First-principles data

r²SCAN gives CsZnF3 (space group P63/mmc) a calculated band gap of 5.70 eV.
r2SCAN+rVV10 with independent particles and HSE06's gap gives CsAg3Te2 (space group C2/m) a high-frequency dielectric constant ε∞ in the independent-particle approximation of 7.91, a polarization anisotropy of the absorption onset of 0.45 eV, a theoretical maximum solar cell efficiency for a film 30 nm thick of 8.2 % and an α(589 nm) of 9.69 per μm.
r2SCAN+rVV10 predicts that La2Sn (space group I4/mcm, no. 140) has a formation enthalpy of -0.69 eV atom⁻¹.
r²SCAN gives NbNiP (space group Pnma) a solar absorption efficiency of a flat surface of 46 %, a localised surface plasmon Q factor (−ε1/ε2) for 633 nm light of 0.00, an optical reflectivity at a wavelength of 633 nm of 50 %, a visible light transmittance of a film 10 nm thick of 23 %, a reflectance difference between polarizations at 633 nm of 5 points and a ⟨ε2^inter⟩ (λ = 800–2500 nm) of 40.9.
r2SCAN, of the electrons alone, at long wavelengths predicts that Sr2Re3O12Cl (space group P-1, no. 2) has a refr. index of 1.620 and a birefringence Δn of 0.042.
r²SCAN predicts that TiReC2 (space group P63/mmc) has a calculated band gap of 0.00 eV.
GGA-PBEsol gives ThRuBi (space group F-43m, no. 216) a ρ(300 K) for 8 nm × 8 nm wire of 145.6 μΩ cm.
When BeAl2O4 (chrysoberyl, Pnma) is measured, the refractive index is 1.74 (at 589 nm, birefringent) and the size of the birefringence is 0.009 (single crystal, approximate). r2SCAN, of the electrons alone, at long wavelengths predicts that BeAl2O4 (space group R32) has a refr. index of 1.504 and a birefringence Δn of 0.035.